First-principles data

According to HSE06 on r2SCAN+rVV10 geometries, an unsupported (011) nanosheet comprising 8 cationic layers of orthorhombic Pca21-HfO2 (c is the polar axis, O adatoms bound as peroxide, 1 per 37 Å² on each surface) (remark: not checked against measurements; includes the effect of the field from its faces' net charge; it may have no barrier to the lower form; only metastable) has a surface excess energy per unit area relative to the parent crystal and gaseous O2 at 0 K, averaged over both sides of 1.834 J/m2 and a formation energy relative to monoclinic P21/c bulk and gas-phase O2 at 0 K of 603.8 meV per cation.
At the ωB97M-V/SMD//B3LYP-D4 level, the wet-etch step in which aqueous Cl⁻ breaks the Ti-O bond of the TiO2 cluster model Ti(OH)3-OTi(OH)3 (plus 3 explicit H2O, etchant conc. 1 M, route beginning with attachment of the incoming group to the metal) (remark: this method missed its lab check; the metal has fewer neighbors than in many solids, so may react far more easily than its film; the metal may hold too few waters; ωB97M-V's barriers on metals are below measured ones; forms with a further bridge, which can be much lower, were left out) shows a Gibbs free energy of activation ΔG‡ at 25 °C for the greatest climb from the reactants or any previously reached minimum of 56.7 kJ/mol and a decadic logarithm of the Eyring–Polanyi rate per bond in s⁻¹ at 25 °C with etchant at 1 mol dm⁻³ of 2.9.
According to r²SCAN, an O atom (bonded to 3 In and 1 Ga; 3.10 Å from the defect) at an O vacancy holding one H (charge +1; as H on metal; the missing O was bonded to 1 In, 1 Ga and 1 Zn; nearest metals In at 2.0 Å, Zn at 2.0 Å, Ga at 3.4 Å, In at 3.6 Å and Zn at 4.1 Å) in amorphous InGaZnO4 of low density (4.75 g/cm³) (remark: not checked against measurements; a learned potential made the glass; without the cell's charged background, about 0.2 eV higher per unit of positive charge; with the core hole its sign may differ) has a ΔEB(O 1s, initial state) with respect to the pristine-film O average of -0.21 eV and a ΔEB(O 1s, initial state) with respect to the same site in the defect-free cell of 0.09 eV.
At the r2SCAN on r2SCAN+rVV10 geometries level, one N2 molecule in borophosphosilicate glass with a 3:2:14 molar ratio of boron to phosphorus to silicon (model composition Si28B6P4O75) (at the bottleneck of one simulation cell, in a ring of 7 Si, 1 B, 3 P and 11 O atoms, centered 2.39 Å from the nearest atom of the unperturbed glass, shortest contact N–O 2.58 Å) (remark: not checked against measurements; the glass is a bond-switching model) shows an overall permeation barrier along the optimal minimum-energy path (MEP) through the glass, referenced to the isolated gas species of 0.75 eV and an overall diffusion barrier along the optimal minimum-energy path (MEP) through the glass, referenced to the lowest-energy site of 0.78 eV.
According to HSE06 ΔSCF on r2SCAN+rVV10 geometries, a surface O atom (bonded to H and 2 Al, and to Hf of the adsorbate; donating 2 H bonds to O; level with the adsorbate-free surface's top heavy atom; O-Al 1.88 to 2.03 Å, O-adsorbate Hf 2.20 Å) beside the adsorbed product of the step O-HfCl3* + H2O → O-HfCl2(OH)* + HCl (earlier: HfCl4 binds at O-H and loses Cl as HCl) on hydroxylated α-Al2O3(0001) surface with 15.3 bridging OH groups per nm² (areal coverage of 0.73 per square nanometer) (remark: its lab check passed, but had no case like this; the product may have lower forms) has an O 1s core-level binding energy (CLBE, from the surface's pre-adsorption vacuum level, aligned to one measured peak) of 536.23 eV and a ΔEB(O 1s) relative to the substrate line of 2.07 eV.
According to r2SCAN ΔSCF on r2SCAN+rVV10 geometries, a surface O atom (bonded to Ti; accepting an H bond from N, accepting 2 H bonds from O; 0.3 Å below the adsorbate-free surface's top heavy atom) beside reacted SiMe3(NMe2) (turned into C5H16NSi (with H from the slab, with no bond to the surface)) on hydroxylated (001) surface of anatase TiO2 with 4.7 terminal OH groups per nm² (areal coverage of 0.78 per square nanometer) (remark: its lab check passed, but had no case like this; the real surface's full reconstruction is left out; other products may be lower) has an O 1s core-level binding energy (CLBE, from the surface's pre-adsorption vacuum level, aligned to one measured peak) of 535.35 eV, a ΔEB(O 1s) relative to the substrate line of -0.30 eV, an O 1s core-level shift excluding final-state screening, relative to the same line of the substrate of -0.58 eV and a final-state relaxation term in BE(O 1s) − BE(substrate O 1s) of 0.28 eV.
According to r2SCAN-D4//ωB97X-D3(BJ), the gas-phase electron–RhHCl collision process yielding the RhCl⁺ fragment ion, a neutral H atom and 2 free electrons (remark: not checked against measurements) has an Eth (thermochemical, 0 K) of 11.45 eV.
According to r2SCAN (VASP), Si on B's site at the coherent twin boundary on (111) in BAs (F-43m, cubic) (polar rotation twin boundary, defect charge +1, with respect to the same defect in the bulk on the lower-energy side) (remark: not checked against measurements; uncertain by about 0.005 eV from the potential step across the fault) has a relative defect energy ΔE at a hexagonal (h) site 1.1 Å from the fault mid-plane towards the anion-polar face of -0.059 eV, an E_seg (cubic stacking, 1.7 Å from the fault midplane toward the cation face) of -0.011 eV, a relative energy of the site in a cubic-stacked layer 3.8 Å from the fault centre towards the anion-terminated face of -0.005 eV, an E_seg (cubic stacking, 4.5 Å from the fault midplane toward the cation face) of 0.025 eV and a relative energy of the site in a cubic-stacked layer 6.6 Å from the fault centre towards the anion-terminated face of -0.001 eV.
At the PBE0-D3(BJ)//ωB97X-D3(BJ) level, dissociative electron capture by gaseous ScOBr to give ScO + Br⁻ (remark: not checked against measurements) shows an Eth (thermochemical, 0 K) of 0.86 eV.
At the PBE0-D3(BJ) on r2SCAN+rVV10 geometries level, the reaction Si-H + HF → Si-F + H2 of one molecule with one Si-H bond in hydrogenated amorphous silicon, with 10% H (modelled as H12Si108) (mean over 3 typical bonds) (remark: the same calculation in r2SCAN+rVV10 missed its lab check on reaction energies; a learned potential made the glass; some cells of the glass have a lower form) shows a reaction energy ΔE (from the isolated molecule and bare glass, byproduct released as gas, negative if favorable) of -0.78 eV.
At the rev-vdW-DF2//r2SCAN+rVV10 level, the reaction MoOCl4 → MoOCl3* + Cl* at a full inhibitor layer of acetic acid (bound by AcOH → C2H3O2* + ½ H2; 7.4 per nm²), less one molecule per cell, on bare W(110) (1.48 nm² cell) (remark: not checked against measurements; the adsorbed precursor is ionized, so this holds only at about one per cell; the inhibitors move aside, over an unknown barrier; the top may be a constrained point on the way into the layer) shows an activation barrier relative to the adsorbed state of 1.60 eV.
At the harmonic transition-state theory on RPBE//rev-vdW-DF2 level, the formation of Al(CH3CH(CH2)CH3)* and F* from Al(CH3CH(CH2)CH3)F* on the Al-terminated (110) facet of Al3Ta shows a decadic logarithm of the forward rate coefficient in s⁻¹ at 200 °C of 7.1, a decadic logarithm of the forward rate coefficient in s⁻¹ at 300 °C of 8.3 and a decadic logarithm of the forward rate coefficient in s⁻¹ at 400 °C of 9.1.
At the transition-state theory on HSE06-D3(BJ)//r2SCAN+rVV10 level, the reaction O-H* + ZnEt2 → O-ZnEt* + C2H6 (ZnEt2 = diethylzinc) at a full inhibitor layer of (dimethylamino)trimethylsilane (bound by SiMe3(NMe2) + H* → SiC3H9* + C2H7N; 2.8 per nm²), less one molecule per cell, on a-SiO2 slab with 4.1 surface OH per nm² (surface cell area 1.45 nm², p = 10 Pa) (remark: not checked against measurements; one patch of a glass that a learned potential made; the slab has a lower form; with estimated vibrations) shows a lg(r_net / s⁻¹) per site, competing pathways excluded, T = 150 °C of -2.9, a lg(r_net / s⁻¹) per site, competing pathways excluded, T = 250 °C of -2.5 and a lg(r_net / s⁻¹) per site, competing pathways excluded, T = 350 °C of -2.2.
At the transition-state theory on PBE0-D3(BJ) level, the gas-phase reaction AlH3(NMe3) + NH3 → AlH2(NH2)(NMe3) + H2 (remark: not checked against measurements; the barrier from the reactants' complex may be much higher) shows a log10 of the pseudo-first-order rate constant in s⁻¹ at 100 Pa of co-reactant and 200 °C of -4.1, a log10 of the pseudo-first-order rate constant in s⁻¹ at 100 Pa of co-reactant and 300 °C of -2.9 and a log10 of the pseudo-first-order rate constant in s⁻¹ at 100 Pa of co-reactant and 400 °C of -2.0.
At the LAK on r2SCAN geometries level, an O atom (bonded to 1 In and 2 Ga at 1.85 to 2.16 Å) in amorphous indium-gallium oxide (1:2 In:Ga) (sample 1, generated by quenching, no defect introduced) (remark: such values missed their lab check; a learned potential made the glass) shows a C_Q (e²qQ/h) of ¹⁷O of 5.57 MHz.
At the r2SCAN + a Boltzmann size-effect model level, theta-Ga2Cu ((001)-oriented single crystal, current in the (001) plane at 90° to [100], completely diffuse boundary scattering at the surfaces) (remark: not checked against measurements; its bulk resistivity comes from a calculation that missed its lab check) shows a 295 K resistivity of a square nanowire, 5 nm × 5 nm cross-section of 18.1 μΩ cm, a 295 K resistivity of a square nanowire, 10 nm × 10 nm cross-section of 12.3 μΩ cm and a 295 K resistivity of a square nanowire, 20 nm × 20 nm cross-section of 9.35 μΩ cm.